Calculated properties

Calculations on C2/m β-Ga2O3 with 5.56% I-for-O substitution (3.2×10²¹ dopants per cm³) (neutral dopants repeated periodically, site with 3 Ga neighbors of which 1 tetrahedral, r2SCAN lattice constants of the undoped host, SOC neglected) with HSE06 on r2SCAN geometries (remark: not checked against measurements; the valence band edge is ill-defined) yield a computed mean energy of the I p level in the gap (above the valence band edge) of 0.86 eV, a computed bottom of the I p level in the gap (above the valence band edge) of 0.06 eV, a computed top of the I p level in the gap (above the valence band edge) of 1.49 eV, a filling of the I p level in the gap of 100 % and a share on I of the I p level in the gap of 44 %.